We ran DFT (PBEsol) on Li4Ga3AlGe4 [P-4m2] and found that its net moment is 0.00 μB per atom.

When tetragonal Hf₄CoPd₅Sn₄ [P4̄2m, tetragonal] is calculated with DFT (PBEsol), the net moment is 0.00 μB per atom.